DFT results

| compound | symmetry | system | theory | result |
|---|---|---|---|---|
| KO4I | F-43m | - | GGA-PBE | calculated bandgap energy 2.1 eV |
| Al2TaNbO8 | C2/m | - | MACE-MPA-0 (machine-learned potential) | shear modulus (VRH average) 106.1 GPa; polycrystalline Young's modulus (Hill) 270.2 GPa |
| Hf3ZrO8 | P-42m | -2.25% biaxial strain in the (001) plane, other dimensions held | PET-OMAD-S (machine-learned potential) | E(ε) − E(0) 21.47 meV atom⁻¹; average in-plane normal stress (+ tensile, − compressive) -14.92 GPa |
| CuAu-ordered GaSb0.5As0.5 | P-4m2 | (100) biaxial strain, ε = +1.6% | PET-OMat-S (machine-learned potential) | lowest optical-branch frequency at the BZ center (negative for an imaginary mode) 65.94 1/cm |